First-principles data

Formula & System & Method & Remark & Result \\
\hline
atomic Cl on the Al-terminated RuAl(100) surface & 1.4 Cl atoms/nm², most stable site & rev-vdW-DF2 & - & lowest of the three Cl normal-mode frequencies in a rigid host 25 cm-1; Cl vib. freq. (fixed host, 2nd highest of 3 modes) 65 cm-1; highest of the three Cl normal-mode frequencies in a rigid host 276 cm-1 \\
adsorbed Cl atom on the Ru(0001) surface & lowest-energy site at a coverage of 1.7 Cl/nm² & rev-vdW-DF2 & - & lowest of the three Cl normal-mode frequencies in a rigid host 121 cm-1; Cl vib. freq. (fixed host, 2nd highest of 3 modes) 129 cm-1; highest of the three Cl normal-mode frequencies in a rigid host 247 cm-1 \\
an extra Cl atom in amorphous MoN & in one cell, at the highest saddle of the easiest endless path, with nearby atoms Mo 2.24, Mo 2.32, Mo 2.41, Mo 2.43, N 2.44, N 2.47, N 2.56 Å away & DFT-r2SCAN & a learned potential made the glass; no mode is imaginary here, as the unstable one also moves the host & lowest of the three normal-mode frequencies of chlorine in a rigid host 281 cm-1; intermediate of the three vibrational eigenfrequencies of the Cl atom in a static host 344 cm-1; highest of the three normal-mode frequencies of chlorine in a rigid host 458 cm-1 \\